{"formula": "Ru(0001) with adsorbed CH3CHC", "xc": "optB88-vdW//rev-vdW-DF2", "remark": "the same calculation in rev-vdW-DF2 missed its lab check", "E_form using CH4 gas and H2 gas as references [eV]": 1.80}